| crystal | symmetry | system | functional | remark | result |
|---|---|---|---|---|---|
| In8As7Sb | I-42m | neutral vacant As site (site 2 of 3), 32-atom simulation cell, with respect to the elemental phases | rev-vdW-DF2 | doubtful: it includes the strain energy of another functional's geometry | E_f 2.02 eV |
| Zn4SeTe2S | P1 | - | SevenNet-l3i5+D3(BJ) (machine-learned potential) | - | atomic volume 24.7 A^3/atom |